According to r2SCAN-L, trigonal BaZn2As2 (P-3m1, #164) (+2% biaxial strain in the (0001) plane) has an onset of strong absorption (10 per μm) of 1.587 eV, a reflectance at 589 nm of 41.48 %, a refractive index at 589 nm of 3.964, an extinction coefficient at 589 nm of 1.567, a refractive index at 193 nm of 1.059 and an extinction coefficient at 193 nm of 2.199. At the DFT-HSE06 level, CuScS2 (P-4m2) shows an onset of strong absorption (10 per μm) of 3.269 eV, a reflectance at 589 nm of 20.46 %, a refractive index at 589 nm of 2.652, an extinction coefficient at 589 nm of 0.000, a refractive index at 193 nm of 2.162 and an extinction coefficient at 193 nm of 1.190. At the DFT-PBEsol level, orthorhombic BaSc4O7 (Pmmn, #59) shows an onset of strong absorption (10 per μm) of 4.699 eV, a reflectance at 589 nm of 12.89 %, a refractive index at 589 nm of 2.120, an extinction coefficient at 589 nm of 0.000, a refractive index at 193 nm of 2.534 and an extinction coefficient at 193 nm of 1.208. At the SCAN0 level, Cs2CAs2 (I4/mmm) shows an onset of strong absorption (10 per μm) of 3.059 eV, a reflectance at 589 nm of 13.04 %, a refractive index at 589 nm of 2.131, an extinction coefficient at 589 nm of 0.000, a refractive index at 193 nm of 1.905 and an extinction coefficient at 193 nm of 0.710. According to DFT-PBEsol, thortveitite-type Sc2Ge2O7 (C2/m, #12) (at 6 GPa) has an onset of strong absorption (10 per μm) of 4.990 eV, a reflectance at 589 nm of 11.62 %, a refractive index at 589 nm of 2.034, an extinction coefficient at 589 nm of 0.000, a refractive index at 193 nm of 2.550 and an extinction coefficient at 193 nm of 1.023. Experimentally, Sc2Ge2O7 (C2/m) at ambient pressure has a refractive index of 1.847. According to PBE0, orthorhombic InGa3PSb3 (Amm2, #38) has an onset of strong absorption (10 per μm) of 2.433 eV, a reflectance at 589 nm of 33.89 %, a refractive index at 589 nm of 3.768, a refractive index at 193 nm of 1.580 and an extinction coefficient at 193 nm of 2.891. At the DFT-PBEsol level, tetragonal Ga4P3As (I-42m, #121) shows an onset of strong absorption (10 per μm) of 2.323 eV, a reflectance at 589 nm of 38.13 %, a refractive index at 589 nm of 4.219, an extinction coefficient at 589 nm of 0.198, a refractive index at 193 nm of 1.177 and an extinction coefficient at 193 nm of 2.783. According to DFT-HSE06, rhombohedral Ca3NiMnO6 (R-3c, #167) (-2.4% biaxial strain in the (11-20) plane) (remark: not the ground state) has an onset of strong absorption (10 per μm) of 4.915 eV, a reflectance at 589 nm of 12.19 %, a refractive index at 589 nm of 2.073, an extinction coefficient at 589 nm of 0.000, a refractive index at 193 nm of 2.156 and an extinction coefficient at 193 nm of 0.820. At the SOGGA11 level, orthorhombic Zr2N2Te (Immm, #71) (+3% biaxial strain in the (001) plane) shows an onset of strong absorption (10 per μm) of 2.335 eV, a reflectance at 589 nm of 35.08 %, a refractive index at 589 nm of 3.869, an extinction coefficient at 589 nm of 0.363, a refractive index at 193 nm of 2.104 and an extinction coefficient at 193 nm of 1.664. At the DFT-HSE06 level, orthorhombic ScTiNO2 (Imma, #74) shows an onset of strong absorption (10 per μm) of 2.869 eV, a reflectance at 589 nm of 23.76 %, a refractive index at 589 nm of 2.886, an extinction coefficient at 589 nm of 0.203, a refractive index at 193 nm of 2.227 and an extinction coefficient at 193 nm of 1.283. According to DFT-PBEsol, orthorhombic Al5Ga3N8 (C222, #21) has an onset of strong absorption (10 per μm) of 4.660 eV, a reflectance at 589 nm of 19.35 %, a refractive index at 589 nm of 2.571, an extinction coefficient at 589 nm of 0.000, a refractive index at 193 nm of 3.631 and an extinction coefficient at 193 nm of 1.263. According to HSE06+D3, InNbF8 (Amm2) has an onset of strong absorption (10 per μm) of 7.076 eV, a reflectance at 589 nm of 4.675 %, a refractive index at 589 nm of 1.552, an extinction coefficient at 589 nm of 0.000, a refractive index at 193 nm of 1.806 and an extinction coefficient at 193 nm of 0.010. According to DFT-r2SCAN, rhombohedral KNaLiAg3P2 (R3m, #160) has an onset of strong absorption (10 per μm) of 1.529 eV, a refractive index at 589 nm of 3.779, a refractive index at 193 nm of 1.080 and an extinction coefficient at 193 nm of 1.333. At the evGW0@r2SCAN level, Ca3CdO4 (Pmmm) shows an onset of strong absorption (10 per μm) of 5.348 eV, a reflectance at 589 nm of 9.568 %, a refractive index at 589 nm of 1.896, an extinction coefficient at 589 nm of 0.000, a refractive index at 193 nm of 2.220 and an extinction coefficient at 193 nm of 0.427. At the evGW0@r2SCAN level, rhombohedral Sc3InO6 (R3, #146) (on the lattice of Sc3VO6) shows an onset of strong absorption (10 per μm) of 6.784 eV, a reflectance at 589 nm of 10.73 %, a refractive index at 589 nm of 1.974, an extinction coefficient at 589 nm of 0.000, a refractive index at 193 nm of 2.573 and an extinction coefficient at 193 nm of 0.015. At the GW (G₀W₀@r2SCAN) level, downeyite (SeO2) (-2.4% uniaxial strain along [100]) shows an onset of strong absorption (10 per μm) of 5.781 eV, a reflectance at 589 nm of 10.92 %, a refractive index at 589 nm of 1.987, an extinction coefficient at 589 nm of 0.000, a refractive index at 193 nm of 2.889 and an extinction coefficient at 193 nm of 0.825. As measured, unstrained SeO2 (P42/mbc) has a refractive index of 1.76 (at 589 nm). At the SCAN0 level, tetragonal Ba3In2O6 (I4/mmm, #139) (-1.6% biaxial strain in the (001) plane) shows an onset of strong absorption (10 per μm) of 4.087 eV, a refractive index at 589 nm of 1.927, an extinction coefficient at 589 nm of 0.000, a refractive index at 193 nm of 2.212 and an extinction coefficient at 193 nm of 0.314. At the HSE06+D3(BJ) level, trigonal HfS2O6 (P-3m1, #164) shows an onset of strong absorption (10 per μm) of 6.445 eV, a reflectance at 589 nm of 7.964 %, a refractive index at 589 nm of 1.786, an extinction coefficient at 589 nm of 0.000, a refractive index at 193 nm of 2.458 and an extinction coefficient at 193 nm of 0.134. At the QSGW level, Al2SeSCl2 (Pm) (+2.4% uniaxial strain along [010]) shows an onset of strong absorption (10 per μm) of 6.893 eV, a reflectance at 589 nm of 9.184 %, a refractive index at 589 nm of 1.870, an extinction coefficient at 589 nm of 0.000, a refractive index at 193 nm of 2.350 and an extinction coefficient at 193 nm of 0.017. According to DFT-HSE06, orthorhombic Cd3HgS4 (Amm2, #38) (+0.75% biaxial strain in the (010) plane) has an onset of strong absorption (10 per μm) of 3.222 eV, a reflectance at 589 nm of 19.16 %, a refractive index at 589 nm of 2.531, an extinction coefficient at 589 nm of 0.234, a refractive index at 193 nm of 2.325 and an extinction coefficient at 193 nm of 1.185. At the DFT-r2SCAN level, Li2SrGeSe4 (I-42m) (at 1.5 GPa) shows an onset of strong absorption (10 per μm) of 3.255 eV, a reflectance at 589 nm of 20.03 %, a refractive index at 589 nm of 2.620, an extinction coefficient at 589 nm of 0.005, a refractive index at 193 nm of 2.046 and an extinction coefficient at 193 nm of 1.918. At the DFT-r2SCAN level, CuAu-I ordered InGaAs2 (P-4m2) shows an onset of strong absorption (10 per μm) of 1.837 eV, a reflectance at 589 nm of 39.75 %, a refractive index at 589 nm of 4.153, an extinction coefficient at 589 nm of 1.010, a refractive index at 193 nm of 1.223 and an extinction coefficient at 193 nm of 2.569. At the r2SCAN+rVV10 level, cinnabar-type HgSe (+3.6% shear strain between [11-20] and [1-100]) shows an onset of strong absorption (10 per μm) of 2.214 eV, a reflectance at 589 nm of 38.05 %, a refractive index at 589 nm of 4.204, an extinction coefficient at 589 nm of 0.247, a refractive index at 193 nm of 1.091 and an extinction coefficient at 193 nm of 1.717. Experiment gives unstrained HgSe (F-43m) a refractive index of 3.46 (at 589 nm). At the DFT-r2SCAN level, cubic TlSrF3 (Pm-3m, #221) (on the lattice of TlYbF3) shows an onset of strong absorption (10 per μm) of 5.027 eV, a reflectance at 589 nm of 8.105 %, a refractive index at 589 nm of 1.796, an extinction coefficient at 589 nm of 0.000, a refractive index at 193 nm of 2.232 and an extinction coefficient at 193 nm of 0.846. According to DFT-HSE06, monoclinic K2TiBr4I2 (C2/m, #12) (at 6 GPa) has an onset of strong absorption (10 per μm) of 2.248 eV, a reflectance at 589 nm of 24.11 %, a refractive index at 589 nm of 2.923, an extinction coefficient at 589 nm of 0.133, a refractive index at 193 nm of 2.003 and an extinction coefficient at 193 nm of 0.400. According to r2SCAN+D3(BJ), orthorhombic N (Immm, #71) (at 1.5 GPa) has an onset of strong absorption (10 per μm) of 8.257 eV, a reflectance at 589 nm of 3.977 %, a refractive index at 589 nm of 1.498, an extinction coefficient at 589 nm of 0.000, a refractive index at 193 nm of 1.680 and an extinction coefficient at 193 nm of 0.000. When N2 (solid) at ambient pressure is measured, the refractive index is 1.22 (at 488 nm, 60 K). At the mBJ level, SnGeO2 (Pc) (+1% biaxial strain in the (010) plane) shows an onset of strong absorption (10 per μm) of 3.380 eV, a reflectance at 589 nm of 18.76 %, a refractive index at 589 nm of 2.528, an extinction coefficient at 589 nm of 0.000, a refractive index at 193 nm of 1.641 and an extinction coefficient at 193 nm of 1.176. According to rev-vdW-DF2, hexagonal HfS2 (P-6m2, #187) has an onset of strong absorption (10 per μm) of 1.397 eV, a reflectance at 589 nm of 23.46 %, a refractive index at 193 nm of 2.463 and an extinction coefficient at 193 nm of 1.834. Measurements on HfS2 (P-3m1) find a refractive index of 2.49. At the DFT-r2SCAN level, rhombohedral ZnMoF6 (R-3, #148) shows an onset of strong absorption (10 per μm) of 5.008 eV, a reflectance at 589 nm of 5.840 %, a refractive index at 589 nm of 1.637, an extinction coefficient at 589 nm of 0.000, a refractive index at 193 nm of 1.507 and an extinction coefficient at 193 nm of 0.416. According to DFT-PBEsol, zincblende MgTe has an onset of strong absorption (10 per μm) of 3.429 eV, a reflectance at 589 nm of 21.64 %, a refractive index at 589 nm of 2.740, an extinction coefficient at 589 nm of 0.000, a refractive index at 193 nm of 1.393 and an extinction coefficient at 193 nm of 2.486. At the DD-r2SCANH level, rhombohedral CaLa2TiO6 (R-3, #148) shows an onset of strong absorption (10 per μm) of 5.821 eV, a reflectance at 589 nm of 12.01 %, a refractive index at 589 nm of 2.060, an extinction coefficient at 589 nm of 0.000, a refractive index at 193 nm of 2.732 and an extinction coefficient at 193 nm of 0.627. According to revTPSS, trigonal ScY6GaN8 (P3m1, #156) has an onset of strong absorption (10 per μm) of 2.337 eV, a reflectance at 589 nm of 25.15 %, a refractive index at 589 nm of 2.969, an extinction coefficient at 589 nm of 0.337, a refractive index at 193 nm of 2.194 and an extinction coefficient at 193 nm of 1.395.